First-principles data

compound & symmetry & case & functional & remark & result \\
\hline
HfB$_{2}$ & P6/mmm & vacancy-assisted Zn migration, substitutional on the Hf site, paired with V_Hf & r2SCAN meta-GGA & - & Bader charge of Zn in the lowest-energy configuration 0.67 e; magnetic moment of Zn in the lowest-energy state 0 Bohr magnetons; ground-state relaxation volume -2.5 Å³; shortest Zn-B distance in the lowest-energy state 2.14 Å \\
amorphous SiO$_{2}$ network averaging 1/6 OH group per Si atom (model stoichiometry Si$_{36}$O$_{75}$H$_{6}$) & - & one Cl2 molecule & r2SCAN on r2SCAN+rVV10 geometries & not checked against measurements; the glass is a bond-switching model & E$_{sol}$ (most stable site, vs. free gas, < 0 if bound, median of 5 cells) -0.15 eV \\
one extra Ni atom in porous carbon-doped silicon oxide (SiCOH) with two methyl groups for each three Si & - & q = 0, average of the lowest-energy sites of the cells & r2SCAN+rVV10 on r2SCAN geometries & not checked against measurements; the glass is a bond-switching model & solution energy referenced to bulk Ni 3.00 eV; solution energy referenced to the isolated Ni atom -1.84 eV \\
a-In-Ga-O (cation ratio In:Ga = 1:5) & - & Ga atom (bonded to 4 O; 3.91 Å from the defect) at an O vacancy (charge +2; the missing O was bonded to 1 In and 2 Ga; nearest metals Ga at 2.5 Å, In at 2.7 Å, In at 3.4 Å, Ga at 3.6 Å and Ga at 3.7 Å) & HSE06 on r2SCAN geometries & such values missed their lab check; a learned potential made the glass; includes a lasting rearrangement of the glass & C_Q(⁷¹Ga) 23.4 MHz \\
GaN & - & Ca substitutional on Ga adjacent to a Ca substitutional on Ga, charge -1, spin 1/2, about Cs symmetry, nucleus: Ca with 5 N at 2.20 to 2.93 Å, part of the defect, 2.29 Å from the atom with the most spin & r2SCAN on HSE06 geometries & the isotropic part lacks core polarization & isotropic ⁴³Ca hyperfine coupling a 2.03 MHz; anisotropic ⁴³Ca hyperfine constant b (A∥ = a + 2b) -1.92 MHz \\
aqueous cleavage of the Si-O bond of Si(OH)2-O in the ring Si(OH)2O(SiH2O) (a cluster model of strained SiO2) by two HF & - & explicit solvation by 3 extra waters, 1 molar etchant in preassociated form, associative channel & PBE0-D3(BJ)/SMD//B3LYP-D4 & this method missed its lab check & Gibbs free energy barrier at 25 °C (largest rise from the reactants or any preceding minimum) 35.2 kJ/mol; base-10 logarithm of the per-bond Eyring rate in s⁻¹ at 25 °C and a pre-associated etchant concentration of 1 mol L⁻¹ 6.6 \\
w-AlN:Nd with Nd at 4.17% of cation sites & - & unstressed, one Al$_{46}$Nd$_{2}$N$_{48}$ SQS, uniform polarity inversion across the flat-layer hexagonal state & DFT-LDA & not checked against measurements & ΔE$_{sw}$ (switching barrier) 212.4 meV per formula unit; energy difference between the reversed and initial states at fixed dopant positions 0.0 meV per formula unit; ferroelectric polarization P$_{s}$ along c, half of the total reversal 2P_s 132.6 μC/cm2 \\
Si2N2O & - & recoiling Si atom, sinoite structure, axes c < b < a, bonded to 3 N and 1 O, 200-atom cell at 0 K, kicked along [-0.25 0.69 1], 46° from pointing at a bonded neighbour, on a line that passes 0.5 Å from the O atom 3.3 Å ahead, one trajectory after a recoil of 46.9 eV & r2SCAN molecular dynamics & - & distance between the recoiling atom and its original site 37.13 fs into the recoil 2.70 Å; distance between the recoiling atom and its original site 54.69 fs into the recoil 2.95 Å; distance between the recoiling atom and its original site 82.48 fs into the recoil 2.97 Å; distance between the recoiling atom and its original site 122.83 fs into the recoil 2.48 Å; distance between the recoiling atom and its original site 184.75 fs into the recoil 0.65 Å; distance between the recoiling atom and its original site 275.48 fs into the recoil 0.13 Å \\
clean Si(111) 2×2 surface with Si adatoms & - & reaction Si3H8(g) → Si3H7* + H* (dissociative adsorption; Si3H7 goes to the Si rest atom and H to the Si adatom) at an adatom and the nearest rest atom (bare Si and bare Si), slab model with a 1.54 nm² lateral cell & transition-state theory on rev-vdW-DF2//r2SCAN+rVV10 & r2SCAN+rVV10 missed its lab check on barriers; a lower path may exist & log₁₀ of the first-order rate constant for reaction from the adsorbed state, in s⁻¹, at 800 °C 9.1; log₁₀ of the first-order rate constant for reaction from the adsorbed state, in s⁻¹, at 1000 °C 9.5 \\
amorphous In2O3 & - & O atom (neighbours In at 2.01 Å (which has 5 O), In at 2.08 Å (5 O), In at 2.09 Å (5 O); 2.44 Å from the defect) at an O vacancy (charge +2; the missing O was bonded to 3 In; nearest metals In at 2.1 Å, In at 2.2 Å, In at 2.4 Å, In at 2.8 Å and In at 3.3 Å) & r2SCAN with half a core hole & such values missed their lab check; a learned potential made the glass & O K-edge absorption onset shift relative to the same atom without the defect 0.06 eV; O K-edge absorption centroid shift relative to the same atom without the defect -0.16 eV \\
bare monoclinic HfO$_{2}$(-111) slab & - & one impact of a neutral 50 eV Ar atom, 75° from the surface normal, b = 1.67 Å from Hf (0.9 Å below top) and b = 1.94 Å from O (0.4 Å below top), T$_{slab}$ = 0 K, depth below the uppermost host atom, negative above & r2SCAN molecular dynamics & one trajectory, not a mean & depth of the projectile at t = 133.2 fs -3.11 Å \\
transition state for B diffusion into Rh(100) & - & boron coverage 1.7 nm⁻², connecting the most favorable sites on the surface and at most 2.15 Å beneath it & rev-vdW-DF2 & - & perpendicular height of boron measured from the outermost atoms of the clean surface -0.38 Å; nearest-neighbor B–Rh distance 1.91 Å; net Bader charge of B 0.40 e \\
In-Ga-Zn oxide (amorphous, 3:2:1 metal atomic ratio) & - & O atom (of a hydroxyl; neighbours Ga at 1.87 Å (which has 4 O), In at 2.07 Å (6 O); H at 1.019 Å; 1.02 Å from the defect) at interstitial H (charge +1; as a hydroxyl; nearest metals Ga at 2.4 Å, In at 2.6 Å, In at 2.9 Å, In at 2.9 Å and In at 3.1 Å), spectral broadening 1 eV, measured ZnO peak used as the energy calibration standard & r2SCAN with half a core hole & not checked against measurements; a learned potential made the glass; includes a lasting rearrangement of the glass & X-ray absorption cross-section σ at O K-edge peak 1 of 3 0.68 Mb; oxygen K-edge photoabsorption cross section at peak 2 of 3 0.90 Mb; O K-edge absorption cross section at the 3rd of 3 peaks 1.58 Mb \\
gas-phase DEA channel MoO$_{2}$Cl$_{2}$(thf) + e⁻ → O⁻ + MoOCl$_{2}$(thf) & - & thf: tetrahydrofuran & B2GP-PLYP-D3(BJ)//ωB97X-D3(BJ) & not checked against measurements; a ground state's spin is unsure & minimum energy thermochemically required for the reaction at 0 K 4.60 eV \\
rhombohedral perovskite LaAlO$_{3}$ & - & N substitutional on O, total spin moment of 1 μB in the +4 charge state and 0 μB in the +3 charge state & HISS & it has rearranged away from the named sites & mass-weighted atomic displacement between the relaxed +4 and +3 charge states 2.95 amu^½ Å; peak atomic displacement for the +4/+3 charge-state pair 0.26 Å \\
α-cristobalite SiO2(101) with 4.9 single silanols per nm² & - & band of the O-H stretch of weakly hydrogen-bonded OH bonded to Si (the higher in wavenumber of 2 such; 3 modes per cell) at the reacting site before the step O-H* + SiPh(OMe)3 → O-SiPh(OMe)2* + MeOH, 1.6 nm² cell & r2SCAN+rVV10 & such values missed their lab check in r2SCAN+rVV10; rough for a hydrogen-bonded group & Morse-estimated fundamental ν$_{01}$ 3582 cm-1 \\
CH$_{3}$CH$_{2}$I* → C$_{2}$H$_{5}$* + I* on Ru(0001) at a p-cymene precoverage of 0.6 nm⁻² & - & 1.59 nm² cell, cymene: p-cymene & harmonic transition-state theory on RPBE//rev-vdW-DF2 & - & log10(k$_{1}$/s⁻¹), forward step, T = 200 °C 7.0; log10(k$_{1}$/s⁻¹), forward step, T = 300 °C 8.0; log10(k$_{1}$/s⁻¹), forward step, T = 400 °C 8.7; log10 of the backward rate constant in site⁻¹ s⁻¹ at 300 °C and unit coverages -2.9 \\
Cd substituting for Al at the Σ7 (321)[-111] symmetric tilt grain boundary in fcc Al & - & GB area per Cd atom 0.30 nm², pulled perpendicular to the GB at 0 K with Poisson contraction suppressed, GBs spaced 14 Å apart in a 52-site bicrystal of minimum transverse size 4.9 Å & RPBE & not checked against measurements; the boundary with Cd rearranged before its highest stress & relative difference in ideal tensile strength (segregated minus clean boundary) -24.9 % \\
initially bare Cu(110), then modified (added N: 8.4 per nm²) & - & recoil ejection of N from the surface, kick along the outward normal to the N atom, which has 4 N-Cu bonds to the surface and is outermost, 0.72 nm² cell at 0 K, one trajectory after a recoil of 6.308 eV & r2SCAN molecular dynamics & - & rise in potential energy 5.92 fs into the simulation 0.97 eV; rise in potential energy 12.81 fs into the simulation 2.87 eV; rise in potential energy 20.25 fs into the simulation 4.23 eV; rise in potential energy 32.56 fs into the simulation 4.81 eV; rise in potential energy 47.75 fs into the simulation 5.16 eV; rise in potential energy 64.55 fs into the simulation 5.47 eV \\
initially clean W(110) with 3.5 Cl atoms added per nm² & - & recoil ejection of WCl from the surface, WCl incl. shared ligands, outward surface-normal recoil of 12.74 eV (one trajectory), 10 W-W and 2 Cl-W surface bonds, W 1.91 Å below the top atom, 0.85 nm² cell, 0 K & r2SCAN molecular dynamics & - & spin magnetic moment within the atom-centered spheres of the WCl at 16.14 fs into the trajectory 0.00 Bohr magnetons; spin magnetic moment within the atom-centered spheres of the WCl at 33.46 fs into the trajectory 0.00 Bohr magnetons; spin magnetic moment within the atom-centered spheres of the WCl at 52.17 fs into the trajectory 0.00 Bohr magnetons; spin magnetic moment within the atom-centered spheres of the WCl at 71.94 fs into the trajectory 2.47 Bohr magnetons; spin magnetic moment within the atom-centered spheres of the WCl at 94.35 fs into the trajectory 3.18 Bohr magnetons; spin magnetic moment within the atom-centered spheres of the WCl at 124.47 fs into the trajectory 3.60 Bohr magnetons \\
unpassivated (110) face of rutile-structured SnO$_{2}$ & - & ordered monolayer of the carboxylic acid C13H10O2 (R-COOH → RCOO* + H*, R = biphenyl-4-yl, H* on a surface anion) & BEEF-vdW on rev-vdW-DF2 geometries & this kind of calculation missed its lab check; sensitive to the slab's thickness; at one density or more, not every molecule is bonded to the surface; at one density or more, protons moved, so the layer isn't quite the equation's product & most favourable monolayer density in terms of energy per molecule (of 2.33, 3.11 and 4.66) 2.33 molecules/nm² \\
β-SiC & - & Au substitutional on C, q = +1, n$_{def}$ = 1 × 10²⁰ cm⁻³, no scattering by free carriers & HSE06 (partly with r2SCAN force constants) + T-matrix and Boltzmann transport & the same calculation in r2SCAN missed its lab check on dopants that give free carriers; the defect's scattering is probably a little low; rough, as its electronic state depends on the k-points; the force constants are rough & phonon thermal conductivity k$_{ph}$ at room temperature for a Casimir length of 20 nm 28.7 W m-1 K-1; phonon thermal conductivity k$_{ph}$ at room temperature for a Casimir length of 100 nm 59.2 W m-1 K-1; phonon thermal conductivity k$_{ph}$ at room temperature for a Casimir length of 1000 nm 88.4 W m-1 K-1 \\
a-SiO$_{2}$-coated MoS$_{2}$ monolayer & - & O atom (bonded to 2 Si at 1.61 Å with an angle of 137°; 5.3 Å from the defect's centre; 6.5 Å into the amorphous SiO2 from the interface) at an O vacancy (charge 0; 1.8 Å into the amorphous SiO2 from the interface) in a stack & HSE06 ΔSCF on HSE06+D3(BJ) geometries & atoms' shifts narrowly missed their lab check; one small model of the interface & E$_{B}$ − ⟨E$_{B}$⟩ for O 1s (average taken inside the amorphous SiO$_{2}$ without the defect) 0.05 eV \\
pristine Co(0001) & - & surface Co atom (bonded to 9 Co, and to O of the adsorbate; 0.1 Å above the adsorbate-free surface's top heavy atom) beside reacted WOCl4 (split into Cl3OW (on Co) and Cl (on Co)), θ = 1.19 nm⁻² & r2SCAN ΔSCF on r2SCAN+rVV10 geometries & its lab check passed, but had no case like this; its calibration, in a metal, may not carry over; other products may be lower; about the mean of a spin-split line & Co 2p3/2 BE (vs. E$_{F}$, one-point calibration to experiment) 778.35 eV \\
initially bare amorphous InGaZnO$_{4}$ surface after substitution of 2 Cl for each of 7.7 O atoms per nm² & - & periodic surface cell, 1.16 nm² in area & r2SCAN+rVV10 & a rebuilt layer, which a real surface needn't reach; one patch of a glass that a learned potential made & number of broken back bonds per cell 2 \\
anatase TiO2 with 1 Zn for Ti and 1 interstitial Zn in 16 formula units & - & lowest arrangement found, stress-free, space group Pmm2, the ideal anatase cell's axes a ≤ b & r2SCAN+rVV10 & not checked against measurements; functionals give different space groups; includes local shifts around the defects & average polar shift of Ti in the a direction 0.000 Å; average polar displacement of Ti along b 0.000 Å; mean Ti polar displacement along the c axis 0.005 Å \\
gaseous CF3CH2CH3 & - & name: 1,1,1-trifluoropropane & binary-encounter-Bethe (BEB) theory on Hartree-Fock orbitals with an ωB97M-V threshold & not checked against measurements & Maxwell-averaged electron ionisation rate coefficient ⟨σv⟩ at T$_{e}$ = 2 eV 3.4e-17 m³/s; Maxwell-averaged electron ionisation rate coefficient ⟨σv⟩ at T$_{e}$ = 3 eV 4.9e-16 m³/s; Maxwell-averaged electron ionisation rate coefficient ⟨σv⟩ at T$_{e}$ = 5 eV 5.2e-15 m³/s \\
cubic diamond (C) & - & substitutional B impurity adjacent to a substitutional O impurity, charge -2, spin 1/2, about C1 symmetry, nucleus: C with 4 C at 1.53 to 1.55 Å, 2.33 Å from the atom with the most spin, the lower in isotropic coupling's size of 2 such & r2SCAN on HSE06 geometries & - & ∫(ρ↑ − ρ↓) dV over the atom's Voronoi cell 0.032 electrons \\
IrSi & Pnma & freestanding [010]-oriented nanowire, 1.05 nm in diameter,, 20 atoms/cell, cell formula Ir$_{10}$Si$_{10}$ & PBEsol on rescaled r2SCAN geometries & not checked against measurements & energy per atom relative to the bulk crystal at 0 K 0.913 eV atom⁻¹; excess energy normalized by the nominal surface area at 0 K 2.73 J m⁻² \\
adsorbed cyclo-CCHCHCHCH on the (100) surface of iridium & - & - & rev-vdW-DF2 & - & shortest C–Ir bond length between adsorbate and surface 1.96 Å; longest intra-adsorbate C-C bond length 1.48 Å; longest intra-adsorbate C-H bond length 1.10 Å \\
Lu$_{2}$Ni$_{2}$Al & Immm & (110) single crystal, in-plane transport perpendicular to [1-11], fully diffuse surface scattering (p = 0) & r2SCAN + a Boltzmann size-effect model & not checked against measurements; its bulk resistivity comes from a calculation that missed its lab check & electrical resistivity at T = 295 K for a square cross-section interconnect line with 5 nm width 67.6 uOhm cm; electrical resistivity at T = 295 K for a square cross-section interconnect line with 10 nm width 47.2 uOhm cm; electrical resistivity at T = 295 K for a square cross-section interconnect line with 20 nm width 37.0 uOhm cm \\
unsupported (100) nanosheet comprising 6 cationic layers of orthorhombic Pca21-Hf$_{0.5}$Zr$_{0.5}$O$_{2}$ & - & polar along c, alternating Hf and Zr planes, each face with 1 × (3 O out, 2 N in) per 26 Å² cell & PBEsol on r2SCAN+rVV10 geometries & not checked against measurements; the bare film is only metastable & reaction energy per 3 O replaced by 2 N in the bare film, consuming NH$_{3}$ and releasing H$_{2}$O (negative if favorable) 4.776 eV \\